{"compound": "gas-phase addition of CH₃OH to W((CH₃)₃CN)2(N(CH₃)₂)2 giving W((CH₃)₃CNH)((CH₃)₃CN)(N(CH₃)₂)2(CH₃O)", "method": "ωB97X-D3(BJ)", "Hirshfeld stockholder charge of the first reactant's tungsten atom [e]": 0.65, "internuclear distance of the reacting H–O bond in the second reactant [angstrom]": 0.96, "H-O Mayer BO (reacting bond, reactant 2)": 0.98}